DFT results

| compound | symmetry | functional | result |
|---|---|---|---|
| Ni2TeSe6 | P-31m | PBEsol+DMFT | maximum long-time d-shell magnetic moment in the paramagnetic phase 0.162 μB; largest unscreened (instantaneous) d-shell local moment 1.088 μB; quasiparticle mass enhancement 1.196 |
| tetragonal NbMnNi2 | I4/mmm, No. 139 | PBEsol+DMFT | maximum long-time d-shell magnetic moment in the paramagnetic phase 2.211 μB; largest unscreened (instantaneous) d-shell local moment 2.797 μB |